At the r2SCAN+rVV10 level, PaOTeBr (space group R3m) shows an E_form of -2.22 eV per atom.

According to DFT (r2SCAN), AgZnSb (space group C2/m) has an E_form of 0.01 eV per atom.

According to r2SCAN+rVV10, C9H13N5O3 (space group P-1) has an E_form of -0.34 eV per atom.

At the r2SCAN+rVV10 level, NH4AlCl4 (space group I41/a) shows an E_form of -1.20 eV per atom.

According to DFT (r2SCAN), SrPdGe2 (space group R-3m) has an E_form of -0.65 eV per atom.

At the DFT (r2SCAN) level, Ag5AuIn2 (space group Pbam) shows an E_form of -0.08 eV per atom.

At the DFT (r2SCAN) level, Ni2GeTe (space group Pmmn) shows an E_form of -0.17 eV per atom.

According to DFT (r2SCAN), ScMg7 (space group I4/mmm) has an E_form of -0.02 eV per atom.

According to r2SCAN+U, NaMnScF6 (space group P42nm) has an E_form of -3.57 eV per atom.

According to DFT (r2SCAN), CaMg3 (space group P63/mmc) has an E_form of -0.04 eV per atom.

According to r2SCAN+U, K2VH2F8 (space group P21/c) has an E_form of -2.72 eV per atom.

At the DFT (r2SCAN) level, La2Rh5Cu5 (space group Pmmm) shows an E_form of -0.36 eV per atom.

At the r2SCAN+rVV10 level, RaCaMgBi2 (space group Cmc21) shows an E_form of -0.97 eV per atom.

At the r2SCAN+rVV10 level, Cs2CeSm2S6 (space group C2/m) shows an E_form of -2.12 eV per atom.

At the r2SCAN+rVV10 level, CaMnSi (space group P4/nmm) shows an E_form of -0.53 eV per atom.

At the r2SCAN+rVV10 level, C12H32Cl2CuN4O8 (space group P-1) shows an E_form of -0.20 eV per atom.